Calculated properties

According to r2SCAN, Zr3Ru2Ga4 in C2/m has a real part of the relative permittivity at 633 nm of 2.4 and an ε_2 at 633 nm of 22.